DFT results

We ran r²SCAN on rhombohedral Al12Pt6Sr (space group #166) and found that its states at the Fermi level per eV per atom of its element (Sr 4d) is 0.099, its states at the Fermi level per eV per atom of its element (Pt 5d) is 0.059 and its states at the Fermi level per eV per atom of its element (Al 3p) is 0.099.
When monoclinic CdMg2Cl6 (space group #12) is calculated with r2SCAN+rVV10, the energy of formation is -1.96 eV per atom.
We ran r²SCAN on monoclinic InIrTi (space group #12) and found that its states at Fermi level with spin-orbit coupling is 0.56 per eV per atom.
We ran r2SCAN+rVV10 shifted to the HSE06 gap on tetragonal AgTbTe2 (space group #113) (remark: 4f levels left out) and found that its calculated onset above band gap is 0.48 eV, its onset of direct absorption at 10 per μm is 2.53 eV, its direct absorption at 589 nm is 2.9 per μm and its efficiency of an ideal solar cell 0.5 μm thick by direct absorption is 19.7 %.
We ran r²SCAN on La4CoNi3 (space group Pmm2) and found that its elastic constant (C44) is 25.3 GPa, its elastic constant (C55) is 12.8 GPa and its elastic constant (C66) is 14.1 GPa.
When YbI2 (space group P-3m1) is calculated with r2SCAN+rVV10, the electron mass (in the ab plane) is 0.40 m_e and the electron mass (along c) is 2.2 m_e.
We ran r2SCAN+U+rVV10 on KVI4 (space group P-1) and found that its energy above hull is 63 meV/atom, its density is 4.36 g/cm³ and its formation energy with spin-orbit coupling is -0.882 eV/atom.
When tetragonal Al4Co5Hf (space group #123) is calculated with r²SCAN, the resistivity times mean free path along worst axis is 29.5 ×10⁻¹⁶ Ω m².